Computed values

Calculations on an yttrium-for-aluminum substitution complexed with a scandium-for-aluminum substitution in wurtzite AlN (in its lowest form at each charge) with DD-r2SCAN (remark: not checked against measurements) yield a relaxation volume (charge 0) of 19.3 Å³, a slope of the formation energy with tensile biaxial strain in the (001) plane (charge 0) of -523 meV/%, a slope of the formation energy with tensile strain under uniaxial stress along [100] (charge 0, minimum over orientations) of -191 meV/% and a slope of the formation energy with tensile strain under uniaxial stress along [100] (charge 0, maximum over orientations) of -184 meV/%.
Calculations on a lithium-for-gallium substitution complexed with a germanium-for-gallium substitution in wurtzite GaN (in its lowest form at each charge) with DFT (r2SCAN) (remark: not checked against measurements) yield a relaxation volume (charge 0) of 0.5 Å³, a slope of the formation energy with tensile biaxial strain in the (001) plane (charge 0) of -47 meV/%, a slope of the formation energy with tensile strain under uniaxial stress along [100] (charge 0, minimum over orientations) of -19 meV/% and a slope of the formation energy with tensile strain under uniaxial stress along [100] (charge 0, maximum over orientations) of -14 meV/%.